{"compound": "In₉Co₂K", "space_group": "P6/mmm", "system": "at 2 GPa", "method": "DFT-PBE", "volumetric change [%]": -3.730}
{"compound": "Ga₂MnSiO₆", "space_group": "P6̄m2", "system": "at 3 GPa", "method": "DFT-PBEsol", "volumetric change [%]": -2.235}
{"compound": "GeSi₅", "space_group": "I4̄m2", "system": "at 1 GPa", "method": "DFT-PBEsol", "volumetric change [%]": -1.080}
{"compound": "ZnNiPCl", "space_group": "I-4m2", "system": "at 6 GPa", "method": "DFT-PBE", "volumetric change [%]": -6.319}
{"compound": "Zr₂HfPb₃Se₉", "space_group": "P3m1", "system": "at 1 GPa", "method": "DFT (r2SCAN)", "volumetric change [%]": -1.868}
{"compound": "In2PI", "space_group": "P-6m2", "system": "at 1 GPa", "method": "rev-vdW-DF2", "volumetric change [%]": -6.327}
{"compound": "ZrYS₂", "space_group": "R3̄m", "system": "at 9 GPa", "method": "DFT-PBE", "volumetric change [%]": -6.699}
{"compound": "Ni₅Fe", "space_group": "P3̄m1", "system": "at 6 GPa", "method": "DFT-PBE", "volumetric change [%]": -2.859}
{"compound": "AlTi", "space_group": "P6̄m2", "system": "at 12 GPa", "method": "DFT-PBEsol", "volumetric change [%]": -8.785}
{"compound": "hexagonal Ni2In", "space_group": "P63/mmc", "system": "at 8 GPa", "method": "DFT-PBE", "volumetric change [%]": -5.143}
{"compound": "Al3PAsSb", "space_group": "P3m1", "system": "at 6 GPa", "method": "DFT-PBE", "volumetric change [%]": -7.690}
{"compound": "Cu4OCl2", "space_group": "I4/mmm", "system": "at 6 GPa", "method": "DFT-PBEsol", "volumetric change [%]": -6.741}